Simulation summary

Calculations on the reaction O-H* + Si3H8 → O-SiH(SiH3)2* + H2 on a-HfO2 with a surface OH coverage of 6.7 per nm² (1.19 nm² cell, gas at 10 Pa) with transition-state theory on optB88-vdW//r2SCAN+rVV10 (remark: r2SCAN+rVV10 missed its lab check on sticking probabilities; one patch of a glass that a learned potential made) yield a log10 of the site-normalized net reaction rate in s⁻¹ at 150 °C, with competing channels neglected of -4.2, a log10 of the site-normalized net reaction rate in s⁻¹ at 250 °C, with competing channels neglected of -3.7, a log10 of the site-normalized net reaction rate in s⁻¹ at 350 °C, with competing channels neglected of -3.4 and a log10 of the site-normalized net reaction rate in s⁻¹ at 450 °C, with competing channels neglected of -3.2.
With transition-state theory on rev-vdW-DF2//r2SCAN+rVV10, we obtain for the reaction CCTBA → Co2(CO)5(C6H10)* + CO (CCTBA = dicobalt hexacarbonyl tert-butylacetylene) at a full inhibitor layer of (dimethylamino)trimethylsilane (bound by SiMe3(NMe2) + H* → SiC3H9* + C2H7N; 2.8 per nm²) on a-SiO2 with a surface OH coverage of 4.1 per nm² (1.45 nm² cell, gas at 10 Pa) (remark: not checked against measurements; from a constrained structure, not a true saddle; one patch of a glass that a learned potential made; the final products' energy is unknown; the slab has a lower form; with estimated vibrations) a log10 of the site-normalized net reaction rate in s⁻¹ at 150 °C, with competing channels neglected of -46.7, a log10 of the site-normalized net reaction rate in s⁻¹ at 250 °C, with competing channels neglected of -37.9 and a log10 of the site-normalized net reaction rate in s⁻¹ at 350 °C, with competing channels neglected of -31.9.
Calculations on the reaction [C5H7N2]* + Ru(tmm)(CO)3 → [C5H7N2]Ru(tmm)(CO)2* + CO (Ru(tmm)(CO)3 = tricarbonyl(trimethylenemethane)ruthenium) at a full inhibitor layer of 1,3-dimethylimidazol-2-ylidene (bound by IMe → C5H7N2* + ½ H2; 3.4 per nm²), less one molecule per cell, on clean (111) surface of copper (1.48 nm² cell, gas at 10 Pa) with transition-state theory on optB88-vdW//r2SCAN+rVV10 (remark: not checked against measurements; from a constrained structure, not a true saddle; the final products' energy is unknown; with estimated vibrations) yield a log10 of the site-normalized net reaction rate in s⁻¹ at 150 °C, with competing channels neglected of -33.1, a log10 of the site-normalized net reaction rate in s⁻¹ at 250 °C, with competing channels neglected of -27.0 and a log10 of the site-normalized net reaction rate in s⁻¹ at 350 °C, with competing channels neglected of -22.8.
Calculations on the reaction CCTBA → Co2(CO)5(C6H10)* + CO* (CCTBA = dicobalt hexacarbonyl tert-butylacetylene) at a full inhibitor layer of butanethiol (bound by BuSH → C4H9S* + ½ H2; 5.6 per nm²) on bare TiN(100) surface (1.78 nm² cell, gas at 10 Pa) with transition-state theory on rev-vdW-DF2//r2SCAN+rVV10 (remark: not checked against measurements; from a constrained structure, not a true saddle; its electronic state is in doubt; the final products' energy is unknown; the reference layer relaxed to a lower form; with estimated vibrations) yield a log10 of the site-normalized net reaction rate in s⁻¹ at 150 °C, with competing channels neglected of -79.9, a log10 of the site-normalized net reaction rate in s⁻¹ at 250 °C, with competing channels neglected of -65.1 and a log10 of the site-normalized net reaction rate in s⁻¹ at 350 °C, with competing channels neglected of -54.9.